First-principles data

## C6H9CdCl2N3S in #2
r2SCAN+rVV10 results
electrons per atom (filled shells, Cd 4d): 10
band centre from the valence band top (filled shells, Cd 4d): -6.62 eV
electrons per atom (filled shells, C 2p): 2.7
band centre from the valence band top (filled shells, C 2p): -4.60 eV
electrons per atom (filled shells, N 2p): 3.5
band centre from the valence band top (filled shells, N 2p): -5.28 eV

## Fr3ScO3 in #12
r2SCAN+rVV10 results
electrons per atom (filled shells, Sc 3d): 1.4
band centre from the valence band top (filled shells, Sc 3d): -1.14 eV
electrons per atom (filled shells, O 2p): 5.2
band centre from the valence band top (filled shells, O 2p): -0.76 eV

## K2SiN2 in #72
r²SCAN results
electrons per atom (filled shells, K 3p): 5.9
band centre from the valence band top (filled shells, K 3p): -14.74 eV
electrons per atom (filled shells, Si 3p): 1.1
band centre from the valence band top (filled shells, Si 3p): -4.12 eV
electrons per atom (filled shells, N 2p): 4.6
band centre from the valence band top (filled shells, N 2p): -2.60 eV

## GaAl3N4 in #31
r²SCAN results
electrons per atom (filled shells, N 2p): 4.5
band centre from the valence band top (filled shells, N 2p): -2.37 eV

## BiInSn2Br8 in #2
r2SCAN+rVV10 results
electrons per atom (filled shells, Bi 6s): 2.0
band centre from the valence band top (filled shells, Bi 6s): -10.59 eV
electrons per atom (filled shells, Bi 6p): 2.0
electrons per atom (filled shells, In 5s): 2.0
band centre from the valence band top (filled shells, In 5s): -2.33 eV
electrons per atom (filled shells, In 5p): 0.8

## CaGdO2 in #166
r²SCAN results
electrons per atom (filled shells, Gd 5d): 1.7
band centre from the Fermi level (filled shells, Gd 5d): -3.89 eV
electrons per atom (filled shells, Gd 4f): 7.1
band centre from the Fermi level (filled shells, Gd 4f): -5.76 eV
electrons per atom (filled shells, O 2p): 5.1
band centre from the Fermi level (filled shells, O 2p): -5.85 eV

## CuReO3F2 in P21/m
r²SCAN results
electrons per atom (filled shells, Cu 3d): 9.5
band centre from the valence band top (filled shells, Cu 3d): -0.99 eV
electrons per atom (filled shells, Re 5d): 3.9
band centre from the valence band top (filled shells, Re 5d): -7.04 eV
electrons per atom (filled shells, O 2p): 4.7
band centre from the valence band top (filled shells, O 2p): -5.28 eV

## Mn3Ni12Ge in #123
r²SCAN results
electrons per atom (filled shells, Ge 4p): 3.2
band centre from the Fermi level (filled shells, Ge 4p): -4.97 eV

## SmMgPt in #189
r²SCAN results
electrons per atom (filled shells, Sm 5d): 2.3
band centre from the Fermi level (filled shells, Sm 5d): -2.48 eV
electrons per atom (filled shells, Pt 5d): 9.2
band centre from the Fermi level (filled shells, Pt 5d): -3.52 eV

## NaTl2In3Cl6 in C2/m
r2SCAN+rVV10 results
electrons per atom (filled shells, Cl 3p): 5.5
band centre from the valence band top (filled shells, Cl 3p): -2.99 eV

## RbSr2NbO5 in #71
r²SCAN results
electrons per atom (filled shells, Rb 4p): 6.0
band centre from the valence band top (filled shells, Rb 4p): -9.54 eV
electrons per atom (filled shells, Nb 4d): 2.6
band centre from the valence band top (filled shells, Nb 4d): -3.22 eV
electrons per atom (filled shells, O 2p): 5.1
band centre from the valence band top (filled shells, O 2p): -1.65 eV

## BaSn(AsO4)2 in #147
r²SCAN results
electrons per atom (filled shells, As 4s): 0.5
band centre from the valence band top (filled shells, As 4s): -8.31 eV
electrons per atom (filled shells, As 4p): 1.2
band centre from the valence band top (filled shells, As 4p): -4.44 eV
electrons per atom (filled shells, O 2p): 5.0
band centre from the valence band top (filled shells, O 2p): -2.18 eV

## La3Pt5Al6 in Pmmn
r²SCAN results
electrons per atom (filled shells, La 5d): 2.3
band centre from the Fermi level (filled shells, La 5d): -2.88 eV
electrons per atom (filled shells, La 4f): 0.2
band centre from the Fermi level (filled shells, La 4f): -2.20 eV
electrons per atom (filled shells, Pt 5d): 9.0
band centre from the Fermi level (filled shells, Pt 5d): -3.76 eV

## Nb5Mn4P4 in #87
r²SCAN results
electrons per atom (filled shells, Nb 4d): 4.4
band centre from the Fermi level (filled shells, Nb 4d): -3.05 eV
electrons per atom (filled shells, Mn 3d): 5.9
band centre from the Fermi level (filled shells, Mn 3d): -2.53 eV
electrons per atom (filled shells, P 3p): 3.6
band centre from the Fermi level (filled shells, P 3p): -5.44 eV

## VFeRuGa in #216
r²SCAN results
electrons per atom (filled shells, Ga 4s): 1.1
band centre from the Fermi level (filled shells, Ga 4s): -8.02 eV
electrons per atom (filled shells, Ga 4p): 2.5
band centre from the Fermi level (filled shells, Ga 4p): -4.08 eV

## Ta2Nb9 in C2/m
r²SCAN results
electrons per atom (filled shells, Ta 5d): 3.9
band centre from the Fermi level (filled shells, Ta 5d): -1.68 eV
electrons per atom (filled shells, Nb 4d): 4.3
band centre from the Fermi level (filled shells, Nb 4d): -1.64 eV